{"compound": "(010)-oriented Nb₃Pd surface", "space_group": "Cmmm", "method": "r2SCAN meta-GGA", "work function [eV]": 4.35}